r2SCAN+rVV10 predicts that cubic palladium diselenide [Pa-3, no. 205] ((010) plane strained biaxially by +1.5%) has a density of states within about 0.4 eV of the Fermi level of 0.567 states/eV per atom, an energy relative to the unstrained cell of 1.871 meV/atom and a mean in-plane stress, positive in tension of 1.128 GPa. PBE predicts that Sn2Si6CGe7 [P3m1] has a density of states within about 0.4 eV of the Fermi level of 0.136 states/eV per atom. r2SCAN predicts that hexagonal Zr4Al3C6 [P6_3/mmc, no. 194] (-3% [0001] uniaxial strain) has a density of states within about 0.4 eV of the Fermi level of 0.083 states/eV per atom, an energy relative to the unstrained cell of 12.98 meV/atom and a uniaxial stress, positive in tension of -11.23 GPa. revTPSS gives Hf2ZrTaO8 [Pmm2] (-0.5% biaxial strain in the (001) plane) (remark: doubtful) a density of states within about 0.4 eV of the Fermi level of 0.289 states/eV per atom. PBE gives monoclinic vanadium dioxide [P2_1/c, no. 14] a density of states within about 0.4 eV of the Fermi level of 0.420 states/eV per atom, a spin polarisation near the Fermi level of 96.71 % and a largest spin moment on one atom of 1.037 μB. PBE predicts that monoclinic La2Ta2O9 [C2/m, no. 12] (remark: doubtful) has a density of states within about 0.4 eV of the Fermi level of 0.091 states/eV per atom. r2SCAN predicts that monoclinic Ti3MoSi2C6 [C2, no. 5] ((001) plane strained biaxially by +2%) has a density of states within about 0.4 eV of the Fermi level of 0.451 states/eV per atom, an energy relative to the unstrained cell of 6.746 meV/atom and a mean in-plane stress, positive in tension of 4.345 GPa. GFN1-xTB (tight binding) predicts that hexagonal Mo3ReS8 [P-6m2, no. 187] ((0001) plane strained biaxially by +1.6%) (remark: doubtful: it relaxed to a cell whose proportions differ from the given one's by over 8%) has a density of states within about 0.4 eV of the Fermi level of 0.201 states/eV per atom, an energy relative to the unstrained cell of 5.396 meV/atom and a mean in-plane stress, positive in tension of 2.940 GPa. LDA predicts that Co2Ni2Cu4Al7 [P3m1] (-3.6% biaxial strain in the (0001) plane) has a density of states within about 0.4 eV of the Fermi level of 0.680 states/eV per atom, a spin polarisation near the Fermi level of -42.22 % and a largest spin moment on one atom of 1.191 μB. r2SCAN gives monoclinic ordered PdGe0.5Si0.5 [Cm, no. 8] a density of states within about 0.4 eV of the Fermi level of 0.243 states/eV per atom. LDA predicts that hexagonal Sc5CoSb3 [P6_3/mcm, no. 193] has a density of states within about 0.4 eV of the Fermi level of 0.893 states/eV per atom and a largest spin moment on one atom of 0.000 μB. PBE gives orthorhombic Nb2TaGeO8 [Pmm2, no. 25] (under 8 GPa) a density of states within about 0.4 eV of the Fermi level of 0.378 states/eV per atom.